Computed values

## ilmenite cadmium metastannate
vdW-DF3-opt2 results
atomic volume: 13 Å^3/atom

## Sr2CaPbS4 in P2/m
DFT (r2SCAN) results
formation energy per atom: -2.0 eV/atom

## tetragonal YC2 in I4/mmm, (001) surface, 9.2 Å film
DFT-PBEsol results
theoretical band gap: 0.0 eV
measured: bulk YC2 (CaC2 type (C11a), body-centred tetragonal, I4/mmm): band gap = 0 eV (a metal, no gap)

## MoVS3Te in P-6m2, No. 187, neutral sulfur on the tellurium site, periodic cell with 36 atoms
DFT (r2SCAN) results
D(E) averaged from about 0.4 eV below to about 0.4 eV above E_F: 0.310 states/eV per atom
spin polarisation in the vicinity of the Fermi level: -25.84 %
net spin magnetisation per cell: 5.758 μ_B
largest on-site spin moment: 1.003 μ_B